Computed values

| Crystal | Case | Functional | Remark | Added thermal resistivity at 300 K [m K/kW] |
|---|---|---|---|---|
| beta-silicon nitride | oxygen at an interstitial site (O_i), neutral defects, 1 × 10²⁰ cm⁻³, directionally averaged | HSE06 (partly with r2SCAN force constants) + T-matrix and Boltzmann transport | the same calculation in r2SCAN missed its lab check; this method makes the pure crystal's conductivity far too high | 2.6 |